Computed values

We ran r²SCAN on borosilicate glass with 4 B per 15 Si and one extra Mg atom (q = 0, ensemble mean over amorphous models, lowest-energy site in each) (remark: not checked against measurements; the glass is a bond-switching model) and found that its solution energy (against bulk Mg) is 0.84 eV and its solution energy (against a free Mg atom) is -0.87 eV.
When antimony interstitial in amorphous Ta$_4$N (initially placed in the largest voids and relaxed, averaged over sites) is calculated with r²SCAN (remark: not checked against measurements; a learned potential made the glass; the glass settled further at some sites), the solution energy (against bulk Sb) is -0.16 eV.
We ran r²SCAN on interstitial Pt in TaN in P-62m (remark: not checked against measurements; may not be converged with the cell's size; it pushes an atom of N off its site) and found that its solution energy (against bulk Pt) is 7.78 eV.
We ran RPBE on rescaled r2SCAN geometries on an Ar$_\text{i}$ center in Ir (iridium) in Fm$\bar{3}$m (Ar(g) → Ar at the minimum-energy site, 4 Ir in its coordination shell) (remark: not checked against measurements; the small cell strains the interstitial, raising its energy) and found that its solution energy (without zero-point energy) is 15.58 eV and its solution energy (with zero-point energy from r2SCAN) is 15.65 eV.
We ran RPBE on r2SCAN geometries on a K$_\text{V}$ center in V$_2$N (divanadium nitride) in P$\bar{3}$1m (chemical potentials bounded by the elemental phases or spontaneous vacancy formation, competing compounds not considered) (remark: not checked against measurements) and found that its solution energy (V-rich, K from bulk K) is 7.15 eV and its solution energy (N-rich, K from bulk K) is 5.87 eV.
When bromine trapped by the silicon vacancy in RhSi (rhodium silicide) in Pnma (Br neighboring 6 Rh and 4 Si, vacancy creation included, reference states: Br$_2$(g) for added Br, elemental silicon for removed Si) is calculated with r²SCAN (remark: not checked against measurements), the solution energy (without zero-point energy) is 3.36 eV and the solution energy (with zero-point energy) is 3.38 eV.
When one NO molecule in normal-density amorphous SiO$_2$ generated by bond switching (most stable location in one simulation box, center-to-nearest-atom distance in undisturbed glass: 3.1 Å, shortest O···O contact: 2.92 Å) is calculated with rev-vdW-DF2 on r2SCAN+rVV10 geometries (remark: not checked against measurements; the glass is a bond-switching model; the search can miss sites where the gas takes an electron or reacts), the solution energy (from the free gas, negative if bound) is -0.29 eV.
When tantalum interstitial in amorphous SiO$_2$ (charge +1, Fermi level at the gap centre, ⟨lowest-energy site⟩ averaged over the simulation cells) is calculated with r2SCAN+rVV10 on r2SCAN geometries (remark: not checked against measurements; a learned potential made the glass), the solution energy (against bulk Ta) is 3.35 eV and the solution energy (against a free Ta atom) is -4.96 eV.